Crystal	Space group	Method	Remark	Energy of mixing from Pb2SiGe3 and Pb2SiC3 in the P3m1 structure [meV/atom]
trigonal C2GePb2Si	P3m1	rev-vdW-DF2	doubtful: it includes the strain energy of another functional's geometry	-91.08